DFT results

* CaFe2O4-type strontium indate, (101) slab, top layer O (out of InO), then O, In (out of InO) and Sr: r2SCAN meta-GGA specific surface energy 1.4 J/m^2
* tetragonal pentatungsten trisilicide, (100) slab, top layer W, then Si: r2SCAN meta-GGA specific surface energy 2.5 J/m^2
* RuCoBa2O6 (#12), (110) slab, top layer a half-occupied layer of Co, then Ba: r2SCAN+U specific surface energy 0.9 J/m^2
* MoZnTeO6 (#18), (013) slab, top layer a half-occupied layer of O, then a half-occupied layer of Te, O (out of ZnO2), a half-occupied layer of O, Mo, O, O, a half-occupied layer of O, ZnO (out of ZnO2), a half-occupied layer of Te, ZnO2, a half-occupied layer of O and Mo: r2SCAN+rVV10 specific surface energy 0.6 J/m^2
* NiTiO3 (R3c), (11-20) surface, ending in O over O and O: r2SCAN+U specific surface energy 1.6 J/m^2
* neodymium tritelluride (NdTe3) (#63), (010) slab, top layer 2 Te, then Nd: r2SCAN+rVV10 specific surface energy 0.2 J/m^2
* rock-salt PbTe (Fm-3m), (210) surface, ending in PbTe over PbTe: r2SCAN+rVV10 specific surface energy 0.4 J/m^2
* Mg2CaSb2 (#164), (10-12) slab, top layer Sb, then Mg: r2SCAN+rVV10 specific surface energy 0.8 J/m^2
* VCa2O4 (#55), (010) slab, top layer CaO, then O: r2SCAN+U specific surface energy 1.4 J/m^2
* Cu2MgSnS4 (I-42m), (001) surface, ending in half a plane of Cu over 2 S: r2SCAN meta-GGA specific surface energy 0.4 J/m^2
* sodium trithiophosphate (Na3POS3) (#36), (110) slab, top layer NaS, then NaS and PO: r2SCAN meta-GGA specific surface energy 0.3 J/m^2
* Mg4TiN4 (P-1), (-221) surface, ending in Mg4TiN4 over Mg4TiN4: r2SCAN meta-GGA specific surface energy 2.1 J/m^2